1. CdLiRbO2 in P3m1, no. 156: vdW-DF-cx computed minimum vertical band gap 1.236 eV
2. GaNi4La in Cmmm, no. 65: HSE06 near-Fermi-level density of states (DOS, window half-width ≈ 0.2 eV) 0.246 states/eV per atom, G_Hill 57.38 GPa, modulus of elasticity (Hill average) 150.4 GPa, isotropic Poisson ratio (VRH) 0.311, longitudinal sound speed in the polycrystalline material 4.987 km s⁻¹, S-wave velocity of the polycrystalline material 2.612 km s⁻¹
3. YSc2In2N5 in Cm, +3% biaxial strain in the (001) plane: MACE-MPA-0 (machine-learned potential) V/N 13.3 Å^3/atom
4. Ga4AlP2Bi2Sb in Cm, no. 8: HSE12s CBM effective mass 0.04 m0
5. Ca2SrBaN8 in P2, no. 3: r²SCAN mean interatomic distance between strontium and its 10 nearest neighbouring atoms 2.753 Å, mean interatomic distance between barium and its 10 nearest neighbouring atoms 2.834 Å
6. ZnLiZrSc in P4mm, no. 99: PBEsol near-Fermi-level density of states (DOS, window half-width ≈ 0.2 eV) 1.096 states/eV per atom, mean Fermi velocity ⟨vF⟩ 1.565 10⁵ m/s, G_Hill 19.74 GPa, modulus of elasticity (Hill average) 52.98 GPa, elastic stiffness constant C11 75.97 GPa, elastic stiffness constant C12 64.64 GPa
7. ordered Sc0.5In0.5N in Cm, no. 8: PBEsol (remark: doubtful) mh* (harmonic average over directions) 0.631 m0
8. Sc3CoAl3Ge2 in P-62m: SCAN (remark: doubtful: it includes the strain energy of another functional's geometry) formation energy from the elements -0.80 eV/atom